Calculated properties

Calculations on an interfacial Si dangling bond (O₂Si back-bonds) at the Si(110)/SiO$_{2}$ interface (1.4 Å into the amorphous SiO2 from interface 1, total charge 0, reaction: Si-Cl + H2O → Si-OH + HCl) with r²SCAN + transition-state theory with a kT/h prefactor (remark: one path at one site in one model; a higher saddle may be missing; not checked against measurements) yield a log10 of the zero-point-energy-corrected forward reaction frequency in Hz (s⁻¹) at 125 °C of -0.9, a log10 of the zero-point-energy-corrected forward reaction frequency in Hz (s⁻¹) at 400 °C of 5.0, a zero-point-corrected log10 of the reverse reaction rate in s⁻¹ at 125 °C of -2.7 and a zero-point-corrected log10 of the reverse reaction rate in s⁻¹ at 400 °C of 3.9. With RPBE + transition-state theory with a kT/h prefactor, we obtain for a threefold-coordinated Ga with a dangling bond, bonded to two As and one O, near the interface of Al$_{2}$O$_{3}$ on the cation-terminated In$_{0.5}$Ga$_{0.5}$As(001) surface (0.5 Å into the In0.5Ga0.5As from interface 2, the lower cation-terminated (001) face of In0.5Ga0.5As against Al2O3, total charge 0, reaction: among the atoms of Ga-H + H′2, a step that breaks In-H and H-H and forms Ga-H, In-O and H-H) (remark: one path at one site in one model; a more direct path may be much lower; the reactants have a lower arrangement; not checked against measurements) a log10 of the zero-point-energy-corrected forward reaction frequency in Hz (s⁻¹) at 125 °C of 8.2 and a log10 of the zero-point-energy-corrected forward reaction frequency in Hz (s⁻¹) at 400 °C of 10.4. With LC-ωPBE + transition-state theory with a kT/h prefactor, we obtain for a near-interface Ge dangling bond with three Ge–Si back bonds in the SiO$_{2}$/unstrained Si$_{0.75}$Ge$_{0.25}$(001) system (0.5 Å into the Si0.75Ge0.25 from interface 2, total charge 0, reaction: Ge• + HF → Ge-F + H) (remark: one path at one site in one model; the released atom ends up bonded, not free; not checked against measurements) a log10 of the zero-point-energy-corrected forward reaction frequency in Hz (s⁻¹) at 125 °C of -3.8 and a log10 of the zero-point-energy-corrected forward reaction frequency in Hz (s⁻¹) at 400 °C of 3.2. Calculations on a Si₂Ge≡Ge• centre near the SiO$_{2}$/relaxed Si$_{0.5}$Ge$_{0.5}$(001) interface (0.5 Å into the Si0.5Ge0.5 from interface 2, total charge 0, reaction: Ge-H + H2O → Ge-OH + H2) with r²SCAN + transition-state theory with a kT/h prefactor (remark: one path at one site in one model; not checked against measurements) yield a log10 of the zero-point-energy-corrected forward reaction frequency in Hz (s⁻¹) at 125 °C of -12.9 and a log10 of the zero-point-energy-corrected forward reaction frequency in Hz (s⁻¹) at 400 °C of -2.1. With HISS + transition-state theory with a kT/h prefactor, we obtain for an O vacancy near the interface of an amorphous HfO$_{2}$ layer on a WS$_{2}$ monolayer (1.6 Å into the amorphous HfO2 from interface 2, total charge +1, reaction: H in the O vacancy → the vacancy + H on a nearby anion) (remark: one path at one site in one model; may include a change elsewhere in the stack; not checked against measurements) a log10 of the zero-point-energy-corrected forward reaction frequency in Hz (s⁻¹) at 125 °C of -24.7 and a log10 of the zero-point-energy-corrected forward reaction frequency in Hz (s⁻¹) at 400 °C of -9.1. Calculations on near-interfacial V_O in model 2 of an amorphous HfO$_{2}$/SiO$_{2}$ bilayer, both layers amorphous (1.8 Å into the amorphous HfO2 from interface 1, total charge 0, reaction: among the atoms of the O vacancy + H2, a step that breaks Hf-O, Hf-O, Hf-H, Hf-H, Hf-O and Hf-O and forms Hf-H, Hf-H, Hf-O and Hf-H) with r²SCAN+rVV10 + transition-state theory with a kT/h prefactor (remark: one path at one site in one model; a more direct path may be much lower; not checked against measurements) yield a log10 of the zero-point-energy-corrected forward reaction frequency in Hz (s⁻¹) at 125 °C of 7.3, a log10 of the zero-point-energy-corrected forward reaction frequency in Hz (s⁻¹) at 400 °C of 9.8, a zero-point-corrected log10 of the reverse reaction rate in s⁻¹ at 125 °C of -2.6 and a zero-point-corrected log10 of the reverse reaction rate in s⁻¹ at 400 °C of 4.0. Calculations on a Si dangling bond back-bonded to three Si atoms near the Al$_{2}$O$_{3}$/Si(001) interface (0.9 Å into the Si from interface 1, the upper (001) face of Si against Al2O3, total charge 0, reaction: Si-H → bare Si + H on a nearby anion) with r²SCAN + transition-state theory with a kT/h prefactor (remark: one path at one site in one model; the same calculation in HSE06 missed its lab check) yield a log10 of the zero-point-energy-corrected forward reaction frequency in Hz (s⁻¹) at 125 °C of 5.3, a log10 of the zero-point-energy-corrected forward reaction frequency in Hz (s⁻¹) at 400 °C of 8.7, a zero-point-corrected log10 of the reverse reaction rate in s⁻¹ at 125 °C of 7.9 and a zero-point-corrected log10 of the reverse reaction rate in s⁻¹ at 400 °C of 10.2. Calculations on a regular Si-Ge bond near the interface of SiO2 on Ge(001) (0.2 Å into the amorphous SiO2 from interface 2, total charge 0, reaction: Si-Ge + H2O → Si-OH + H-Ge) with r²SCAN+rVV10 + transition-state theory with a kT/h prefactor (remark: one path at one site in one model; not checked against measurements) yield a log10 of the zero-point-energy-corrected forward reaction frequency in Hz (s⁻¹) at 125 °C of 2.1, a log10 of the zero-point-energy-corrected forward reaction frequency in Hz (s⁻¹) at 400 °C of 6.8, a zero-point-corrected log10 of the reverse reaction rate in s⁻¹ at 125 °C of 0.3 and a zero-point-corrected log10 of the reverse reaction rate in s⁻¹ at 400 °C of 5.7. Calculations on a near-interface Ga dangling bond with three N back-bonds at Al$_{2}$SiO$_{5}$/GaN(0001) (0.9 Å into the GaN from interface 1, the Ga face, (0001), of GaN against Al2SiO5, total charge 0, reaction: among the atoms of Ga• + H2, a step that breaks H-H and forms Ga-H) with r²SCAN+rVV10 + transition-state theory with a kT/h prefactor (remark: one path at one site in one model; a more direct path may be much lower; not checked against measurements) yield a log10 of the zero-point-energy-corrected forward reaction frequency in Hz (s⁻¹) at 125 °C of 7.4 and a log10 of the zero-point-energy-corrected forward reaction frequency in Hz (s⁻¹) at 400 °C of 9.9. With RPBE + transition-state theory with a kT/h prefactor, we obtain for a V_O defect in the vicinity of the interface between HfO$_{2}$/SiO$_{2}$ and Si$_{0.5}$Ge$_{0.5}$(001) coherently strained to Si (1.1 Å into the amorphous SiO2 from interface 1, the upper (001) face of Si0.5Ge0.5 against SiO2, total charge 0, reaction: Si-Si + H2O → Si-OH + H-Si) (remark: one path at one site in one model; may include a change elsewhere in the stack; not checked against measurements) a log10 of the zero-point-energy-corrected forward reaction frequency in Hz (s⁻¹) at 125 °C of 1.6, a log10 of the zero-point-energy-corrected forward reaction frequency in Hz (s⁻¹) at 400 °C of 6.4, a zero-point-corrected log10 of the reverse reaction rate in s⁻¹ at 125 °C of -15.7 and a zero-point-corrected log10 of the reverse reaction rate in s⁻¹ at 400 °C of -3.8. Calculations on a Si dangling bond (backed by two N and one O) near the interface of SiO2 on Si3N4 (0.7 Å into the amorphous Si3N4 from interface 2, total charge +1, reaction: Si-H → bare Si + H on a nearby anion) with HSE06 + transition-state theory with a kT/h prefactor (remark: one path at one site in one model; the reactants have a lower arrangement; not checked against measurements) yield a log10 of the zero-point-energy-corrected forward reaction frequency in Hz (s⁻¹) at 125 °C of -6.9 and a log10 of the zero-point-energy-corrected forward reaction frequency in Hz (s⁻¹) at 400 °C of 1.4. Calculations on V_O near the interfaces of SiO$_{2}$ on polar-terminated GaN (6.1 Å into the amorphous SiO2 from interface 1, the Ga face, (0001), of GaN against SiO2, total charge 0, reaction: Si-Si + HF → Si-F + H-Si) with HISS + transition-state theory with a kT/h prefactor (remark: one path at one site in one model; may include a change elsewhere in the stack; not checked against measurements) yield a log10 of the zero-point-energy-corrected forward reaction frequency in Hz (s⁻¹) at 125 °C of 0.2, a log10 of the zero-point-energy-corrected forward reaction frequency in Hz (s⁻¹) at 400 °C of 5.6, a zero-point-corrected log10 of the reverse reaction rate in s⁻¹ at 125 °C of -40.4 and a zero-point-corrected log10 of the reverse reaction rate in s⁻¹ at 400 °C of -18.4. With r²SCAN + transition-state theory with a kT/h prefactor, we obtain for an O vacancy near the interface of amorphous Hf0.5Zr0.5O2 on amorphous SiO2 (2.7 Å into the amorphous Hf0.5Zr0.5O2 from interface 1, total charge +1, reaction: H in the O vacancy → the vacancy + H on a nearby anion) (remark: one path at one site in one model; not checked against measurements) a log10 of the zero-point-energy-corrected forward reaction frequency in Hz (s⁻¹) at 125 °C of -27.0, a log10 of the zero-point-energy-corrected forward reaction frequency in Hz (s⁻¹) at 400 °C of -10.5, a zero-point-corrected log10 of the reverse reaction rate in s⁻¹ at 125 °C of 9.8 and a zero-point-corrected log10 of the reverse reaction rate in s⁻¹ at 400 °C of 11.3. With r²SCAN + transition-state theory with a kT/h prefactor, we obtain for an intact Hf–O bond close to the HfO$_{2}$/InP(001) interface with In termination (3.0 Å into the amorphous HfO2 from interface 1, the upper cation-terminated (001) face of InP against HfO2, total charge 0, reaction: Hf-O + H2 → Hf-H + H-O) (remark: one path at one site in one model; the bonds that change differ from those named; not checked against measurements) a log10 of the zero-point-energy-corrected forward reaction frequency in Hz (s⁻¹) at 125 °C of 6.8, a log10 of the zero-point-energy-corrected forward reaction frequency in Hz (s⁻¹) at 400 °C of 9.5, a zero-point-corrected log10 of the reverse reaction rate in s⁻¹ at 125 °C of 8.8 and a zero-point-corrected log10 of the reverse reaction rate in s⁻¹ at 400 °C of 10.7. With RPBE + transition-state theory with a kT/h prefactor, we obtain for a regular Si-O bond near the interface of SiO2 on the polar faces of 4H-SiC (1.7 Å into the amorphous SiO2 from interface 1, the Si face, (0001), of 4H-SiC against SiO2, total charge 0, reaction: among the atoms of Si-O + HF, a step that breaks F-H and forms Si-F and O-H) (remark: one path at one site in one model; a more direct path may be much lower; not checked against measurements) a log10 of the zero-point-energy-corrected forward reaction frequency in Hz (s⁻¹) at 125 °C of 2.0 and a log10 of the zero-point-energy-corrected forward reaction frequency in Hz (s⁻¹) at 400 °C of 6.7. With HISS + transition-state theory with a kT/h prefactor, we obtain for a Si₂Ge≡Ge• centre near the SiO$_{2}$/relaxed Si$_{0.25}$Ge$_{0.75}$(001) interface (0.9 Å into the Si0.25Ge0.75 from interface 1, total charge 0, reaction: Ge-H → bare Ge + H on a nearby anion) (remark: one path at one site in one model; the same calculation in HSE06 missed its lab check) a log10 of the zero-point-energy-corrected forward reaction frequency in Hz (s⁻¹) at 125 °C of -16.4 and a log10 of the zero-point-energy-corrected forward reaction frequency in Hz (s⁻¹) at 400 °C of -4.2. With RPBE + transition-state theory with a kT/h prefactor, we obtain for a regular Al-Sn bond near the interface of amorphous Al2O3 on SnO(001) (0.7 Å into the SnO from interface 1, total charge 0, reaction: Al-Sn + NH3 → Al-NH2 + H-Sn) (remark: one path at one site in one model; may include a change elsewhere in the stack; not checked against measurements) a log10 of the zero-point-energy-corrected forward reaction frequency in Hz (s⁻¹) at 125 °C of -25.9, a log10 of the zero-point-energy-corrected forward reaction frequency in Hz (s⁻¹) at 400 °C of -9.8, a zero-point-corrected log10 of the reverse reaction rate in s⁻¹ at 125 °C of -6.3 and a zero-point-corrected log10 of the reverse reaction rate in s⁻¹ at 400 °C of 1.8. Calculations on a host O atom near the a-SiO$_{2}$/β-Ga$_{2}$O$_{3}$($\bar{2}$01) interface (1.0 Å into the β-Ga2O3 from interface 1, total charge +1, reaction: O-H → H on another O, sought towards the channel's middle) with HISS + transition-state theory with a kT/h prefactor (remark: one path at one site in one model; not checked against measurements) yield a log10 of the zero-point-energy-corrected forward reaction frequency in Hz (s⁻¹) at 125 °C of -11.8, a log10 of the zero-point-energy-corrected forward reaction frequency in Hz (s⁻¹) at 400 °C of -1.5, a zero-point-corrected log10 of the reverse reaction rate in s⁻¹ at 125 °C of -11.4 and a zero-point-corrected log10 of the reverse reaction rate in s⁻¹ at 400 °C of -1.2. With RPBE + transition-state theory with a kT/h prefactor, we obtain for an Ga3≡N• dangling bond near the SiO2/polar Al0.25Ga0.75N interfaces (0.9 Å into the Al0.25Ga0.75N from interface 2, the N face, (000-1), of Al0.25Ga0.75N against SiO2, total charge 0, reaction: N-H + H′2 → N-H′ + HH′) (remark: one path at one site in one model; not checked against measurements) a log10 of the zero-point-energy-corrected forward reaction frequency in Hz (s⁻¹) at 125 °C of -20.9, a log10 of the zero-point-energy-corrected forward reaction frequency in Hz (s⁻¹) at 400 °C of -6.9, a zero-point-corrected log10 of the reverse reaction rate in s⁻¹ at 125 °C of -20.9 and a zero-point-corrected log10 of the reverse reaction rate in s⁻¹ at 400 °C of -6.9. Calculations on a Ge dangling bond (backed by two O and one Ge) near the interface of GeO2 on Ge(001) (model 2) (1.1 Å into the amorphous GeO2 from interface 1, total charge 0, reaction: Ge-H → bare Ge + H on a nearby anion) with HSE06 + transition-state theory with a kT/h prefactor (remark: one path at one site in one model; an end point may not be fully relaxed; not checked against measurements) yield a log10 of the zero-point-energy-corrected forward reaction frequency in Hz (s⁻¹) at 125 °C of -0.2 and a log10 of the zero-point-energy-corrected forward reaction frequency in Hz (s⁻¹) at 400 °C of 5.4. With LC-ωPBE + transition-state theory with a kT/h prefactor, we obtain for an As dangling bond (backed by three Ga) near the interface of HfO$_{2}$ on GaAs(110) (1.2 Å into the GaAs from interface 2, the lower (110) face of GaAs against HfO2, total charge 0, reaction: As• + NH3 → As-NH2 + H) (remark: one path at one site in one model; the released atom ends up bonded, not free; not checked against measurements) a log10 of the zero-point-energy-corrected forward reaction frequency in Hz (s⁻¹) at 125 °C of -18.0, a log10 of the zero-point-energy-corrected forward reaction frequency in Hz (s⁻¹) at 400 °C of -5.1, a zero-point-corrected log10 of the reverse reaction rate in s⁻¹ at 125 °C of 9.3 and a zero-point-corrected log10 of the reverse reaction rate in s⁻¹ at 400 °C of 11.0. With r²SCAN + transition-state theory with a kT/h prefactor, we obtain for V_N near the Al$_{0.25}$Ga$_{0.75}$N/GaN(0001) interface, with the Al$_{0.25}$Ga$_{0.75}$N pseudomorphic (6.0 Å into the Al0.25Ga0.75N from interface 1, the Ga face, (0001), of GaN against Al0.25Ga0.75N, total charge +2, reaction: H in the N vacancy → the vacancy + H on a nearby anion) (remark: one path at one site in one model; not checked against measurements) a log10 of the zero-point-energy-corrected forward reaction frequency in Hz (s⁻¹) at 125 °C of -14.5, a log10 of the zero-point-energy-corrected forward reaction frequency in Hz (s⁻¹) at 400 °C of -3.1, a zero-point-corrected log10 of the reverse reaction rate in s⁻¹ at 125 °C of 5.8 and a zero-point-corrected log10 of the reverse reaction rate in s⁻¹ at 400 °C of 9.0. Calculations on an Hf2=O• dangling bond near the a-HfO$_{2}$/1L MoS$_{2}$ interface (1.2 Å into the amorphous HfO2 from interface 1, total charge 0, reaction: O-H → bare O + H on a nearby anion) with HSE06+D3(BJ) + transition-state theory with a kT/h prefactor (remark: one path at one site in one model; not checked against measurements) yield a log10 of the zero-point-energy-corrected forward reaction frequency in Hz (s⁻¹) at 125 °C of 3.8 and a log10 of the zero-point-energy-corrected forward reaction frequency in Hz (s⁻¹) at 400 °C of 7.8. With RPBE + transition-state theory with a kT/h prefactor, we obtain for an intact Si-O bond near the interface of HfO$_{2}$/SiO$_{2}$ on Si-strained Si$_{0.75}$Ge$_{0.25}$(001) (0.5 Å into the amorphous SiO2 from interface 1, the upper (001) face of Si0.75Ge0.25 against SiO2, total charge 0, reaction: Si-O + HCl → Si-Cl + H-O) (remark: one path at one site in one model; not checked against measurements) a log10 of the zero-point-energy-corrected forward reaction frequency in Hz (s⁻¹) at 125 °C of 3.6, a log10 of the zero-point-energy-corrected forward reaction frequency in Hz (s⁻¹) at 400 °C of 7.6, a zero-point-corrected log10 of the reverse reaction rate in s⁻¹ at 125 °C of 8.3 and a zero-point-corrected log10 of the reverse reaction rate in s⁻¹ at 400 °C of 10.4.